vdW-DF-C09 run on Y6TaO12 (R-3) finished: DOS near E_F (about ±0.4 eV) = 0.534 states/eV per atom
SCAN0 run on C2H6Cd (P21/c, monoclinic), P = 4 GPa finished: computed band-gap energy = 5.78 eV
BEEF-vdW run on Ca3PBrCl2 (P4/mmm, tetragonal) finished: bulk modulus K = 37 GPa
HSE06 run on RuRh2Al3 (P-3m1, trigonal) finished: computed band-gap energy = 0.00 eV
HSE12s run on Ir2In5 (C2/c, monoclinic) finished: computed band-gap energy = 0.00 eV
HSE06 run on Ca2PdAu3In2 (P3m1, trigonal) finished: DOS near E_F (about ±0.2 eV) = 0.381 states/eV per atom
HSE06 run on Cd4MnPd5 (P4/mmm, tetragonal), (100)-layered antiferromagnetic order finished: DOS near E_F (about ±0.4 eV) = 0.261 states/eV per atom, largest atomic spin magnetic moment = 4.514 Bohr magnetons
r²SCAN run on Cu3Au-type Ni3Sn, uniaxial strain ε = -2.4% along [001] finished: average electron speed at the Fermi level = 1.598 10⁵ m/s, strain energy = 3.761 meV per atom, uniaxial stress (+ tensile, − compressive) = -3.965 GPa